Simulation summary

[DFT-r2SCAN] W₂LaAsO₉ (C2/c): bulk modulus K = 39 GPa
[r2SCAN+rVV10] Al₃GaTe₄ (P3m1), (10-17) slab (remark: may be polar): specific surface energy = 0.47 J/m2
[r2SCAN+rVV10] In₂PtTe₂Se₂ (P3m1): V/N = 28.8 A^3/atom
[DFT-r2SCAN] Zn₃N₂ (P-3m1), face: (0 1 1): contribution of {011} to the surface area of the equilibrium crystal shape (ECS) = 0.0 %